DFT results

Within r²SCAN+rVV10, MoF6 adsorbed on a full inhibitor layer of butanal (bound by butanal → C4H7O* + ½ H2; 5.9 per nm²) on bare (110) face of molybdenum (A = 1.54 nm² per cell) (remark: the adsorbed precursor is ionized, so this holds only at about one per cell) is found to have a smallest separation between an F atom of the molecule and an H atom of an inhibitor of 2.20 Å, a height of the precursor's Mo relative to the undisturbed layer's topmost non-H atom of 0.7 Å and a net Bader charge of the adsorbed molecule of -0.85 e.